Simulation summary

According to LDA, MgAs₂S₆ in #12 (remark: doubtful: it includes the strain energy of another functional's geometry) has a formation energy of -0.3 eV/atom. At the r2SCAN+D3(BJ) level, NSe in #15 shows a lowest optical phonon at the zone centre (negative if imaginary) of 37.23 cm⁻¹. At the r2SCAN+D4 level, BiSeI in P63mc shows a mean electron effective mass of 0.73 m_e. At the MACE-MPA-0 (machine-learned potential) level, Mo₂IrRh in #123 shows a shear modulus (Hill average) of 172.3 GPa, a Young's modulus (Hill average) of 436.1 GPa, an elastic constant C11 of 478.6 GPa, an elastic constant C12 of 242.6 GPa, an elastic constant C13 of 202.5 GPa and an elastic constant C33 of 543.3 GPa. At the r²SCAN level, NiPtSb₂ in #164 shows a density of 10.88 g/cm³, a mean distance to the nearest neighbour of 2.649 Å, a lattice constant a of 4.061 Å, a lattice constant c of 5.312 Å and a mean distance from the Sb site to its 6 nearest neighbours of 2.696 Å. According to vdW-DF3-opt1, InGa₅P₅Sb in #156 has a volume of 22 Å³/atom. According to PBEsol, ZrMo₂N in #129 has a bulk modulus of 262 GPa. According to MACE-MPA-0 (machine-learned potential), LaHgPO in #129 has a bulk modulus of 76 GPa. At the r2SCAN+rVV10 level, PbSnS₂ in #186 shows a volume of 30 Å³/atom. According to r2SCAN-L, Zn₂PtAg in #123 has a density of states within about 0.2 eV of the Fermi level of 0.235 states/eV per atom. According to MACE-MPA-0 (machine-learned potential), ScZrN2 in C2/m has a volume of 12 Å³/atom. According to PET-OMat-S (machine-learned potential), MgSbSeSI in #12 has a transverse speed of sound in a polycrystal of 1.965 km/s and an elastic Debye temperature of 215.5 K.